{"formula": "Ag8Cu", "sg": "C2/m", "xc": "EAM (force field)", "remark": "without LO-TO splitting", "highest phonon wavenumber at q = 0 (without LO–TO splitting) [1/cm]": 181}
{"formula": "CrPt2", "sg": "Immm", "xc": "SevenNet-0 (machine-learned potential)", "remark": "not the ground state; doubtful: it relaxed to a cell whose proportions differ from the given one's by over 8%", "Hill-averaged shear modulus G_H [GPa]": 66.84, "Hill Young's modulus E_H [GPa]": 182.8, "Poisson's ratio ν_H in the Hill approximation": 0.367, "longitudinal sound velocity v_l (polycrystalline) [km/s]": 4.327, "transverse acoustic velocity v_T in polycrystalline form [km/s]": 1.980, "θ_D^el [K]": 273.4}
{"formula": "Pd3S", "sg": "Cmcm", "case": "-2% biaxial strain in the (010) plane", "xc": "HSE06 hybrid DFT", "electronic DOS in a window of about ±0.2 eV centered on the Fermi energy [states/eV per atom]": 0.192}
{"formula": "TiMoNiAl5", "sg": "Pmm2", "xc": "DFT-LDA", "enthalpy of formation [eV/atom]": -0.4}
{"formula": "HfTiF6", "sg": "Fm-3m", "xc": "PBEsol+SOC", "electronic DOS in a window of about ±0.2 eV centered on the Fermi energy [states/eV per atom]": 0.731, "largest on-site spin moment [μ_B]": 1.565, "maximum magnitude of the site-projected orbital moment [μ_B]": 0.083}
{"formula": "NiCuPt", "sg": "Imma", "case": "at 4.5 gigapascals", "xc": "AM05", "magnetic moment per atom [μB per atom]": 0.2}
{"formula": "Cu3Al", "sg": "P63/mmc", "case": "biaxial ε_∥ = -2.25%, (10-10) plane", "xc": "vdW-DF-cx", "electronic DOS in a window of about ±0.2 eV centered on the Fermi energy [states/eV per atom]": 0.302}
{"formula": "Co2PtPd", "sg": "P4/mmm", "xc": "GGA-PBEsol", "electronic DOS in a window of about ±0.2 eV centered on the Fermi energy [states/eV per atom]": 1.167, "spin polarisation near the Fermi level [%]": -70.32, "largest on-site spin moment [μ_B]": 1.883, "orbital contribution to the magnetic moment of the most magnetic element [μ_B]": 0.100, "Hill-averaged shear modulus G_H [GPa]": 115.0, "Hill Young's modulus E_H [GPa]": 295.9}
{"formula": "Mn3Fe2Co2", "sg": "Fmmm", "case": "under uniaxial strain of +2.4% in the [001] direction, other dimensions fixed", "xc": "r2SCAN meta-GGA", "electronic DOS in a window of about ±0.2 eV centered on the Fermi energy [states/eV per atom]": 0.620, "spin polarisation near the Fermi level [%]": -51.87, "largest on-site spin moment [μ_B]": 3.726, "strain energy per atom [meV per atom]": 5.872, "applied uniaxial stress (σ > 0 for tension) [GPa]": 6.036}
{"formula": "InAl3BN5", "sg": "Cm", "xc": "HSE06 hybrid DFT", "mass per unit volume [g/cm3]": 4.505, "average nearest-neighbor distance ⟨d_NN⟩ [angstrom]": 1.791, "unit cell dimension a [angstrom]": 10.08, "b-axis lattice constant [angstrom]": 3.058, "c-axis lattice parameter [angstrom]": 7.542, "lattice parameter β (conventional cell) [°]": 118.7}
{"formula": "PbMn2STe2", "sg": "Imm2", "xc": "GGA-PBEsol", "remark": "not the ground state", "enthalpy of formation [eV/atom]": -0.1}
{"formula": "LaCo2P", "sg": "Cmmm", "case": "magnetic ordering: ferromagnetic", "xc": "optB88-vdW", "electronic DOS in a window of about ±0.4 eV centered on the Fermi energy [states/eV per atom]": 0.812, "spin polarisation near the Fermi level [%]": 4.24, "largest on-site spin moment [μ_B]": 0.169}
{"formula": "C12H10Cl2ZnN2O4", "sg": "P-1", "xc": "HSE06+D3", "atomic volume [Å³/atom]": 11}
{"formula": "Rb2LiPF6", "sg": "Fm-3m", "xc": "GGA-PBEsol", "Poisson's ratio ν_H in the Hill approximation": 0.301, "longitudinal sound velocity v_l (polycrystalline) [km/s]": 4.336, "transverse acoustic velocity v_T in polycrystalline form [km/s]": 2.312, "θ_D^el [K]": 318.6}
{"formula": "Sr3Al3Ge2TaO14", "sg": "P321", "xc": "r2SCAN meta-GGA", "enthalpy of formation [eV/atom]": -3.0}
{"formula": "Nb6Fe7", "sg": "R-3m", "case": "at 4 gigapascals", "xc": "GGA-PBEsol", "atomic volume [Å³/atom]": 13}